According to r2SCAN+rVV10, interstitial Mo inside the layer in free-standing monolayer MoS2 (2H) under 4% biaxial tension (remark: such values missed their lab check) has a transition level above valence band (+1/0) of -0.04 eV, a transition level below conduction band (+1/0) of 0.92 eV and a transition level relative to the vacuum level (+1/0) of -5.95 eV.
According to HSE06, Sc on Hf's site next to interstitial H in monoclinic HfO2 (P21/c) (net spin 1 μB at charge -1 and 0 μB at charge -2) (remark: one charge is never the lowest (negative U); the pair isn't bound at some charges) has a transition level above valence band (-1/-2) of 3.07 eV and a transition level below conduction band (-1/-2) of 2.65 eV.